With scalar-relativistic MP2, we obtain for an isolated Li⁰–Co⁰ atom pair (lowest state found, referenced to the free atoms) (remark: not checked against measurements) an interaction energy ΔE_int at 0.3 Å of 705.5 eV, an interaction energy ΔE_int at 0.35 Å of 474.8 eV, an interaction energy ΔE_int at 0.4 Å of 332.0 eV, an interaction energy ΔE_int at 0.45 Å of 240.0 eV, an interaction energy ΔE_int at 0.5 Å of 178.0 eV and an interaction energy ΔE_int at 0.6 Å of 101.8 eV.
Calculations on an isolated Ne⁰–S⁰ atom pair (lowest state found, referenced to the free atoms) with scalar-relativistic r²SCAN (remark: not checked against measurements) yield an interaction energy ΔE_int at 1.4 Å of 6.311 eV, an interaction energy ΔE_int at 1.5 Å of 4.593 eV, an interaction energy ΔE_int at 1.6 Å of 3.509 eV, an interaction energy ΔE_int at 1.8 Å of 2.410 eV, an interaction energy ΔE_int at 2 Å of 1.181 eV and an interaction energy ΔE_int at 2.2 Å of 0.555 eV.
With scalar-relativistic MP2, we obtain for an isolated Br⁰–Pt⁰ atom pair (lowest state found, referenced to the free atoms) (remark: not checked against measurements) an interaction energy ΔE_int at 0.5 Å of 3221.2 eV, an interaction energy ΔE_int at 0.6 Å of 1693.7 eV, an interaction energy ΔE_int at 0.7 Å of 964.5 eV, an interaction energy ΔE_int at 0.8 Å of 580.4 eV, an interaction energy ΔE_int at 0.9 Å of 356.5 eV and an interaction energy ΔE_int at 1 Å of 220.2 eV.
Calculations on an isolated Nb⁰–Pd⁰ atom pair (lowest state found, referenced to the free atoms) with scalar-relativistic Hartree-Fock (remark: not checked against measurements) yield an interaction energy ΔE_int at 0.7 Å of 926.3 eV, an interaction energy ΔE_int at 0.8 Å of 544.9 eV, an interaction energy ΔE_int at 0.9 Å of 321.2 eV, an interaction energy ΔE_int at 1 Å of 193.7 eV, an interaction energy ΔE_int at 1.1 Å of 119.6 eV and an interaction energy ΔE_int at 1.2 Å of 74.70 eV.
Calculations on an isolated Xe⁰–Lu⁰ atom pair (lowest state found, referenced to the free atoms) with scalar-relativistic LDA (remark: not checked against measurements) yield an interaction energy ΔE_int at 2.6 Å of 0.700 eV, an interaction energy ΔE_int at 2.8 Å of 0.245 eV, an interaction energy ΔE_int at 3 Å of 0.028 eV, an interaction energy ΔE_int at 3.25 Å of -0.087 eV, an interaction energy ΔE_int at 3.5 Å of -0.123 eV and an interaction energy ΔE_int at 3.75 Å of -0.125 eV.
With scalar-relativistic CCSD(T), we obtain for an isolated Li⁰–W⁰ atom pair (lowest state found, referenced to the free atoms) (remark: not checked against measurements) an interaction energy ΔE_int at 0.4 Å of 694.7 eV, an interaction energy ΔE_int at 0.45 Å of 498.1 eV, an interaction energy ΔE_int at 0.5 Å of 363.8 eV and an interaction energy ΔE_int at 0.6 Å of 204.7 eV.
With scalar-relativistic CCSD(T), we obtain for an isolated Cd⁰–Tl⁰ atom pair (lowest state found, referenced to the free atoms) (remark: not checked against measurements; lacks spin-orbit coupling, which matters here) an interaction energy ΔE_int at 1.2 Å of 144.6 eV, an interaction energy ΔE_int at 1.3 Å of 94.62 eV, an interaction energy ΔE_int at 1.4 Å of 62.06 eV, an interaction energy ΔE_int at 1.5 Å of 40.96 eV, an interaction energy ΔE_int at 1.6 Å of 27.00 eV and an interaction energy ΔE_int at 1.8 Å of 11.68 eV.
With scalar-relativistic r²SCAN, we obtain for an isolated Sc⁰–Pd⁰ atom pair (lowest state found, referenced to the free atoms) (remark: not checked against measurements) an interaction energy ΔE_int at 1.2 Å of 41.29 eV, an interaction energy ΔE_int at 1.3 Å of 24.27 eV, an interaction energy ΔE_int at 1.4 Å of 13.43 eV, an interaction energy ΔE_int at 1.5 Å of 6.577 eV, an interaction energy ΔE_int at 1.6 Å of 2.353 eV and an interaction energy ΔE_int at 1.8 Å of -1.714 eV.
With scalar-relativistic MP2, we obtain for an isolated Ar⁰–Rh⁰ atom pair (lowest state found, referenced to the free atoms) (remark: not checked against measurements) an interaction energy ΔE_int at 0.3 Å of 5727.9 eV, an interaction energy ΔE_int at 0.35 Å of 3956.9 eV, an interaction energy ΔE_int at 0.4 Å of 2747.7 eV, an interaction energy ΔE_int at 0.45 Å of 1971.1 eV, an interaction energy ΔE_int at 0.5 Å of 1453.9 eV and an interaction energy ΔE_int at 0.6 Å of 840.7 eV.
With scalar-relativistic LDA, we obtain for an isolated Ga⁰–Hg⁰ atom pair (lowest state found, referenced to the free atoms) (remark: not checked against measurements) an interaction energy ΔE_int at 1.4 Å of 32.91 eV, an interaction energy ΔE_int at 1.5 Å of 20.84 eV, an interaction energy ΔE_int at 1.6 Å of 13.07 eV, an interaction energy ΔE_int at 1.8 Å of 4.781 eV, an interaction energy ΔE_int at 2 Å of 1.329 eV and an interaction energy ΔE_int at 2.2 Å of -0.058 eV.
With scalar-relativistic MP2, we obtain for an isolated neutral Ga–Ga atom pair (lowest state found, referenced to the free atoms) (remark: not checked against measurements) an interaction energy ΔE_int at 0.7 Å of 484.7 eV, an interaction energy ΔE_int at 0.8 Å of 292.4 eV, an interaction energy ΔE_int at 0.9 Å of 171.3 eV, an interaction energy ΔE_int at 1 Å of 101.7 eV, an interaction energy ΔE_int at 1.1 Å of 62.20 eV and an interaction energy ΔE_int at 1.2 Å of 38.92 eV.
Calculations on an isolated pair of neutral Xe and Hf atoms (lowest electronic state found, relative to the separate atoms) with scalar-relativistic LDA (remark: not checked against measurements) yield an interaction energy ΔE_int at 0.4 Å of 8359.7 eV, an interaction energy ΔE_int at 0.45 Å of 5759.5 eV, an interaction energy ΔE_int at 0.5 Å of 4102.1 eV, an interaction energy ΔE_int at 0.6 Å of 2235.1 eV, an interaction energy ΔE_int at 0.7 Å of 1274.0 eV and an interaction energy ΔE_int at 0.8 Å of 754.0 eV.
Calculations on an isolated S⁰–Cu⁰ atom pair (lowest state found, referenced to the free atoms) with scalar-relativistic Hartree-Fock (remark: not checked against measurements) yield an interaction energy ΔE_int at 0.5 Å of 892.9 eV, an interaction energy ΔE_int at 0.6 Å of 507.9 eV, an interaction energy ΔE_int at 0.7 Å of 279.6 eV, an interaction energy ΔE_int at 0.8 Å of 158.5 eV, an interaction energy ΔE_int at 0.9 Å of 94.31 eV and an interaction energy ΔE_int at 1 Å of 58.72 eV.
With scalar-relativistic ωB97M-V, we obtain for an isolated O⁰–Hf⁰ atom pair (lowest state found, referenced to the free atoms) (remark: not checked against measurements; lacks spin-orbit coupling, which matters here) an interaction energy ΔE_int at 1.4 Å of -3.774 eV and an interaction energy ΔE_int at 1.5 Å of -6.585 eV.
Calculations on an isolated Cr⁰–Ag⁰ atom pair (lowest state found, referenced to the free atoms) with scalar-relativistic Hartree-Fock (remark: not checked against measurements) yield an interaction energy ΔE_int at 1.2 Å of 59.24 eV, an interaction energy ΔE_int at 1.3 Å of 40.43 eV, an interaction energy ΔE_int at 1.4 Å of 27.22 eV, an interaction energy ΔE_int at 1.5 Å of 18.53 eV, an interaction energy ΔE_int at 1.6 Å of 12.78 eV and an interaction energy ΔE_int at 1.8 Å of 5.987 eV.
With scalar-relativistic Hartree-Fock, we obtain for an isolated Re⁰–Au⁰ atom pair (lowest state found, referenced to the free atoms) (remark: not checked against measurements; lacks spin-orbit coupling, which matters here) an interaction energy ΔE_int at 1.8 Å of 10.76 eV, an interaction energy ΔE_int at 2 Å of 3.928 eV, an interaction energy ΔE_int at 2.2 Å of 0.865 eV and an interaction energy ΔE_int at 2.4 Å of -0.437 eV.